DFT results

Substitutional C on the O site adjacent to substitutional Lu on the Hf site in monoclinic hafnium dioxide (charge +3, on the O site with 3 Hf at 2.04 to 2.14 Å, atom: Lu with 6 O at 2.11 to 2.29 Å, part of the defect) was studied in HSE06 ΔSCF on r2SCAN geometries (remark: such values missed their lab check, which had only other elements), where its ΔEB(Lu 4d) relative to Lu_Hf (q = -1) equals 1.13 eV.